Simulation summary

Within r2SCAN+SOC, a neutral lanthanum interstitial in C1 La3 Tl1 (Pm-3m) (35-atom cell) is found to have a DOS within ~0.4 eV of E_F of 0.574 states/eV per atom. a (110)-oriented La1 O6 Os1 Rb2 surface (Fm-3m) (9.0 Å film) was studied in HSE12s, where its computed energy gap equals 0.00 eV. A tellurium substitutional on selenium (5-fold site) in In6 Ir1 S1 Se2 (P1) (1 in 6) was studied in optB88-vdW (remark: doubtful: it includes the strain energy of another functional's geometry), where its ΔE_sub equals 0.46 eV. Within HSE, Ge1 La6 Se5 (C2/m) is found to have a DOS within ~0.4 eV of E_F of 0.400 states/eV per atom. Within GW (G0W0 from PBEsol), Al1 N1 O2 Zn2 (Cmc2_1) is found to have a computed energy gap of 3.30 eV. Within SevenNet-0+D3(BJ) (machine-learned potential), NaCuF3 (Pnma) (remark: doubtful: it relaxed to a cell whose proportions differ from the given one's by over 8%) is found to have an enthalpy of formation of -2.02 eV per atom. Within r²SCAN, the (100) surface of CaCuAl (Pnma) (10.5 Å film) is found to have an average distance from each atom to its closest neighbor of 2.636 Å, a vertical distance between the film's topmost and bottommost nuclei of 9.690 Å and a shortest interatomic contact of 2.403 Å. Within rev-vdW-DF2, a (100)-oriented F1 P1 Ru1 Sr1 surface (P4/nmm) (10.0 Å film) is found to have a DOS within ~0.2 eV of E_F of 0.292 states/eV per atom. Within AM05, Mo1 Nb2 Si2 (P4/mbm) is found to have a DOS within ~0.4 eV of E_F of 0.622 states/eV per atom. Al3 In1 N10 Sc4 Y2 (C2/m) was studied in GGA-PBEsol (remark: doubtful), where its CBM effective mass equals 0.45 m_0. Within HSE, a neutral strontium vacancy in F2 Mn1 Sr2 Te2 (P-4m2) (28-atom cell, from the pure elements) (remark: doubtful: it includes the strain energy of another functional's geometry) is found to have an energy of formation of 6.17 eV. Within r²SCAN, the (010) surface of Ir2Sn3 (C2/c) (6.0 Å film) is found to have an electron work function of 4.52 eV. Within GGA-PBEsol, a (110)-oriented Mo4 Nb1 W2 surface (Fmmm) (6.4 Å film) is found to have a surface energy γ of 3.52 J m⁻². Within r2SCAN+SOC, a neutral Hf-on-V antisite (site 2 of 2) in HfV3C4 (R-3m) (32-atom cell, from the pure elements) (remark: doubtful: it includes the strain energy of another functional's geometry) is found to have an energy of formation of -0.50 eV. Within PET-OMat-S (machine-learned potential), Y2Al (Pnma) is found to have an enthalpy of formation of -0.32 eV per atom. a (100)-oriented Be1 Se4 Zn3 surface (I-42m) (5.5 Å film) was studied in HSE, where its computed minimum direct energy gap equals 1.574 eV.